Calculated properties

Compound & Symmetry & System & Theory & C$_Q$(¹¹B) [MHz] & Voronoi spin population of the atom [electrons] & Atomic p spin population ρ$_p$ (PAW sphere) [electrons] \\
\hline
BN & F-43m, #216 & vacancy–oxygen defect pair (VB–ON), charge 0, spin 1, about C3v symmetry, nucleus: B with 4 N at 1.56 Å, 2.89 Å from the atom with the most spin, mean of 3 alike & DFT-HSE06 & -0.04 & -0.002 & -0.001 \\